Simulation summary

Crystal; Space group; Case; Theory; Remark; PAW-sphere p spin population of the atom [electrons]
monoclinic HfO2; P21/c; Si on Hf's site next to W on Hf's site, charge -1, spin 1/2, about C1 symmetry, nucleus: O with 1 W at 2.06 Å and 2 Hf at 2.09 to 2.14 Å, 2.06 Å from the atom with the most spin; HSE06; may be spin-contaminated; 0.001